DFT results

amorphous oxide with a metal composition of In:Ga:Zn = 4:2:3, O atom (bonded to 1 In and 3 Zn; to 1 In, 1 Ga and 2 Zn without the defect; 3.92 Å from the defect) at an O vacancy holding two H (charge +2; as one H on metal and a hydroxyl; the missing O was bonded to 1 In, 1 Ga and 2 Zn; nearest metals Ga at 1.8 Å, Zn at 2.1 Å, In at 2.5 Å, Zn at 2.9 Å and Zn at 3.5 Å)
functional: r2SCAN meta-GGA
remark: such values missed their lab check; a learned potential made the glass; the sign means little, as η is near 1
oxygen-17 quadrupolar coupling C_Q: -1.80 MHz
electric field gradient asymmetry parameter: 0.91

dried a-SiO$_{2}$ with strained, exposed Si atoms and 1.4 free OH groups per nm², Zr atom (in C9H17N2Zr; bonded to 2 N and 5 C, and to O of the surface) of reacted ZrCp(NMe2)3 (split into C9H17N2Zr (on O) and C2H6N (on Si)), 0.69 nm⁻² coverage
functional: PBEsol ΔSCF on r²SCAN+rVV10 geometries
remark: its lab check passed, but had no case like this; one small patch, and a learned potential made the glass; the surface is metastable, as it has a lower form; its calibration, in a metal, may not carry over; other products may be lower; less sure for a transition metal in a compound
Zr 3d5/2 XPS binding energy referred to the vacuum level of the surface before adsorption and calibrated to a single measured peak: 185.76 eV